the gas-phase dissociation Mo(PF3)⁺ → Mo⁺ + PF3 | ωB97M-V//ωB97X-D3(BJ) (remark: not checked against measurements) | dissociation energy (T = 0 K) 0.92 eV
gaseous Co(CO)4, name: tetracarbonylcobalt | binary-encounter-Bethe (BEB) theory on Hartree-Fock orbitals with an ωB97M-V threshold (remark: not checked against measurements; Hartree-Fock's electronic state may differ from DFT's) | total electron-impact ionization cross section at 50 eV 10.1 Å² | total electron-impact ionization cross section at 70 eV 11.7 Å² | total electron-impact ionization cross section at 100 eV 12.4 Å² | total electron-impact ionization cross section at 200 eV 11.2 Å² | total electron-impact ionization cross section at 500 eV 7.31 Å² | total electron-impact ionization cross section at 1000 eV 4.65 Å²
2H-WSe2, Sb at the W position | r²SCAN+rVV10 with HSE06 band edges (remark: a charge may not be stable; this method missed its lab check) | lowest stable charge state -2 e
gaseous BCl2OCH(CH3)2 | ωB97X-D3(BJ) | electric dipole moment 2.88 D
amorphous In-Ga-O with In:Ga = 1:5, O atom (bonded to 2 In and 1 Ga; 3.99 Å from the defect) at an O vacancy (charge +2; the missing O was bonded to 1 In and 3 Ga; nearest metals In at 2.0 Å, Ga at 2.2 Å, Ga at 2.4 Å, Ga at 2.8 Å and Ga at 3.3 Å) | LAK on r²SCAN geometries (remark: such values missed their lab check; a learned potential made the glass; includes a lasting rearrangement of the glass) | C_Q(¹⁷O) 5.36 MHz
gaseous AsF5, from the crystal with space group P63/mmc, 2 formula units per primitive cell | rev-vdW-DF2 | electric dipole moment 0.00 D | minimum harmonic wave number 113 1/cm | average As-F bond distance 1.728 angstrom
SiC (space group #186), Si vacancy at the C core of the Frank partial of vacancy type, polytype 4H, Burgers vector b = 1/4[0001], line sense ⟨11-20⟩, fault lying in (0001), best core structure located, defects 12.3 Å apart along the core | r2SCAN (remark: this method missed its lab check in Si; a neighbour fills the vacancy at the core or in the bulk) | defect–dislocation binding energy at midgap EF, q = 0 at the core and q = +1 in the bulk, positive for attraction 3.87 eV | binding energy to the dislocation in charge state +2 (positive = attractive) 3.08 eV | binding energy to the dislocation in charge state +1 (positive = attractive) 3.39 eV | binding energy to the dislocation in charge state 0 (positive = attractive) 4.30 eV | binding energy to the dislocation in charge state -1 (positive = attractive) 3.92 eV
slab model of the monoclinic Hf0.5Zr0.5O2 (-111) surface (P21/c, free-standing, 5 cation layers), Hf and Zr ordered on alternate planes, bare slab biaxially strained by -3% | one-shot HSE06 on r²SCAN+rVV10 orbitals and geometries (remark: not checked against measurements; the k-mesh can miss a band edge) | ionisation energy on the higher-vacuum-level side 7.89 eV | depth of the valence band maximum below the lower of the two surface vacuum levels 7.81 eV | electron affinity (E_vac − EC), higher-E_vac face 2.57 eV | EEA on the low-vacuum-level side of the slab 2.48 eV | computed electronic band gap (counting any surface states) 5.32 eV
dissociative electron ionisation of isolated GaH3(NH3) (products: GaH3, NH3⁺, 2 e⁻) | ωB97M-V//ωB97X-D3(BJ) (remark: not checked against measurements) | thermochemical onset at 0 K 10.92 eV
Mg-Ta co-doped wurtzite AlN with 16.7% Mg and 8.33% Ta on the cation sites, (0001) film, biaxial strain ε = 0%, one Al36Mg8Ta4N48 quasirandom cell, no domain walls | r2SCAN (remark: the same calculation in r2SCAN+rVV10 missed its lab check) | piezoelectric charge constant d33,f of a clamped film, perpendicular to the film plane 6.13 pm/V
splitting of surface-bound CH3NH2 into surface-bound CH3NH and one hydrogen adatom on the (001) face of beta-Mo2N terminated by molybdenum and nitrogen | rev-vdW-DF2 | breaking N-H bond distance at the TS 1.48 angstrom | rigid-slab imaginary frequency at the first-order saddle point, given as a positive number 1332 1/cm | net Bader charge of the adsorbate at the transition state -0.41 e | zero-point vibrational energy correction to the forward reaction barrier -0.26 eV
tetragonal rutile SnO2, N at the O position, charge +2, spin 1/2, about C1 symmetry, nucleus: N with 1 O at 1.40 Å and 2 Sn at 2.06 to 2.25 Å, part of the defect and with the most spin | PBEsol on HSE06 geometries (remark: this charge is never the stable one) | isotropic ¹⁴N hfcc 29.3 MHz | ¹⁴N anisotropic hyperfine constant b (A∥ = a + 2b) 36.2 MHz | CQ(¹⁴N) -4.40 MHz | site spin magnetisation (Voronoi-cell integration) 0.706 electrons